First-principles data

SrCaHfTiO6 (F-43m, #216) / r2SCAN / volumetric mass density 5.902 g cm⁻³ / mean nearest-neighbour (NN) spacing 2.129 angstrom / lattice constant a 7.971 angstrom / ⟨d⟩ from the Ti site to its 6 NNs 1.945 angstrom
vacancy-ordered double perovskite cesium hexachloroplatinate, +0.75% (001) biaxial strain / PBEsol / volumetric mass density 4.186 g cm⁻³ / mean nearest-neighbour (NN) spacing 2.610 angstrom / smallest first-neighbour distance of chlorine 2.323 angstrom / longest center-to-vertex distance in the Cl coordination polyhedron 2.323 angstrom / strain perpendicular to the (001) plane -0.645 %; vs lab value: unstrained Cs2PtCl6 (Fm-3m): density 4.197 g/cm³
ZnAl2 (I4/mcm, #140) / PBE / volumetric mass density 3.973 g cm⁻³ / mean nearest-neighbour (NN) spacing 2.631 angstrom / lattice constant a 6.295 angstrom / c lattice constant 5.035 angstrom / ⟨d⟩ from the Al site to its 15 NNs 3.054 angstrom
RuPd (R-3m, #166) / r2SCAN / volumetric mass density 12.14 g cm⁻³ / mean nearest-neighbour (NN) spacing 2.706 angstrom / lattice constant a 2.706 angstrom / c lattice constant 13.43 angstrom / min. NN distance for Ru 2.706 angstrom
CdZnGa4O8 (F-43m, #216), ε_[110] = -2.4%, uniaxial / PBEsol / volumetric mass density 6.371 g cm⁻³ / mean nearest-neighbour (NN) spacing 1.994 angstrom / smallest first-neighbour distance of gallium 1.968 angstrom / longest center-to-vertex distance in the Ga coordination polyhedron 2.054 angstrom / average lateral strain 0.794 %
CoNiGe2 (Pmc21, #26) / LDA / volumetric mass density 8.697 g cm⁻³ / mean nearest-neighbour (NN) spacing 2.290 angstrom / lattice constant a 3.338 angstrom / unit cell dimension b 5.794 angstrom / c lattice constant 5.190 angstrom / ⟨d⟩ from the Co site to its 10 NNs 2.501 angstrom
WMo3S8 (P-6m2) / rVV10 / volumetric mass density 5.439 g cm⁻³ / mean nearest-neighbour (NN) spacing 2.438 angstrom / lattice constant a 3.216 angstrom / c lattice constant 24.82 angstrom / ⟨d⟩ from the S site to its 3 NNs 2.438 angstrom
InAl5Sb6 (P3m1, #156) / PBEsol / volumetric mass density 4.499 g cm⁻³ / mean nearest-neighbour (NN) spacing 2.685 angstrom / lattice constant a 4.388 angstrom / c lattice constant 21.70 angstrom / mean first-shell distance at the Sb site 2.691 angstrom
PbSi7C4Ge4 (P3m1, #156) / PBEsol / volumetric mass density 4.972 g cm⁻³ / mean nearest-neighbour (NN) spacing 2.101 angstrom / lattice constant a 3.262 angstrom / ⟨d⟩ from the Pb site to its 10 NNs 3.231 angstrom
Ti2GeO6 (C2, #5) / PBEsol (remark: doubtful) / volumetric mass density 2.853 g cm⁻³ / lattice constant a 9.249 angstrom / c lattice constant 5.950 angstrom / cell angle beta (conventional cell) 92.39 °
PbSc2ZrO6 (R32, #155) / PBEsol / volumetric mass density 6.349 g cm⁻³ / mean nearest-neighbour (NN) spacing 2.051 angstrom / lattice constant a 5.647 angstrom / c lattice constant 13.76 angstrom / ⟨d⟩ from the Pb site to its 3 NNs 2.402 angstrom
WMoSe6 (Amm2, #38) / rev-vdW-DF2 / volumetric mass density 6.383 g cm⁻³ / mean nearest-neighbour (NN) spacing 2.402 angstrom / lattice constant a 4.910 angstrom / unit cell dimension b 4.834 angstrom / c lattice constant 16.52 angstrom / mean first-shell distance at the Se site 2.481 angstrom